{"formula": "Ti4Au4AlTl3", "sg": "P-43m", "xc": "PET-OMat-S+D3(BJ) (machine-learned potential)", "G_VRH [GPa]": 41.93, "isotropic Young's modulus in the Voigt–Reuss–Hill (VRH) scheme [GPa]": 111.6, "highest Γ-point phonon frequency of the simulation cell [cm^-1]": 306.1, "mixing enthalpy with respect to F4̄3m TiAuAl and F4̄3m TiAuTl [meV/atom]": -7.555, "polycrystalline Poisson's ratio ν (Hill average)": 0.331, "polycrystalline longitudinal sound velocity [km s⁻¹]": 3.881}
{"formula": "Nb₂AlC MAX phase", "case": "fluorine dopant on a carbon site, 1 of 8 replaced", "xc": "HSE", "ΔE_sub [eV]": 1.02}
{"formula": "LuHCl", "case": "carbon dopant on a hydrogen site in a sheet, 1 of 8 replaced", "xc": "r²SCAN", "remark": "doubtful", "work function Φ [eV]": 3.83}
{"formula": "beta-NaN₃", "case": "(101̄0) face, 7.4 Å thick film", "xc": "rMS-RPBEl", "E_vac − E_CBM [eV]": 2.32}
{"formula": "Ta₄Mo", "case": "(001)-cut slab, approximately 8 Å thick, {100} in cubic notation, with zirconium replacing the outermost tantalum", "xc": "rVV10", "work function Φ [eV]": 3.97}
{"formula": "SnGe2STe2", "sg": "Pm", "case": "As substituting for S (next to 4 Ge and 2 Sn), 1 in 4", "xc": "rSCAN", "remark": "doubtful: the cells may differ in a second way, such as a distortion that only some of them made, so their differences needn't come from the stated change", "calculated widest band gap in the vicinity of the Fermi level [eV]": 0.358}
{"formula": "orthorhombic Ra₂PdO₃", "sg": "Immm", "case": "(010) face, 8.2 Å thick film", "xc": "HSE", "calculated min. direct gap [eV]": 1.931}
{"formula": "monoclinic CuHgInTe₃", "sg": "Cm", "case": "(010) face, 11.1 Å thick film", "xc": "HISS", "E_vac − E_CBM [eV]": 3.87}
{"formula": "2H-NbS₂", "xc": "SCAN+rVV10", "DOS within ~0.4 eV of EF [states/eV per atom]": 0.690}
{"formula": "monoclinic Ta₂PtPd₄", "sg": "C2/m", "xc": "TM", "DOS within ~0.2 eV of EF [states/eV per atom]": 0.510}
{"formula": "CrB-type YSi", "sg": "Cmcm", "case": "tin dopant on a silicon site, 1 of 16 replaced", "xc": "r2SCAN+D3(BJ)", "DOS within ~0.4 eV of EF [states/eV per atom]": 0.487}
{"formula": "triclinic Na₄NiTeO₆", "sg": "P1̄", "xc": "r²SCAN", "highest spin magnetic moment among all atomic sites [μ_B]": 1.666}
{"formula": "orthorhombic Ga₄P₃Sb", "sg": "Amm2", "case": "tellurium dopant on an antimony site, 1 of 4 replaced", "xc": "DFT-LDA", "remark": "doubtful: it includes the strain energy of another functional's geometry", "ΔE_sub [eV]": 0.23}
{"formula": "CuGeO3", "sg": "C2/m", "case": "sheet, 1 layer", "xc": "HSE06+D3", "remark": "not the ground state", "cleaving energy [J/m2]": 0.30}
{"formula": "TiTaV2O6", "sg": "R3", "xc": "r²SCAN", "remark": "doubtful: the average over energy may be far from the value at the Fermi level itself, and can even change the other way", "DOS within ~0.4 eV of EF [states/eV per atom]": 0.329}
{"formula": "tetragonal MgPtIn", "sg": "I4mm", "case": "(100) face, 12.1 Å thick film", "xc": "HSE", "work function Φ [eV]": 3.98}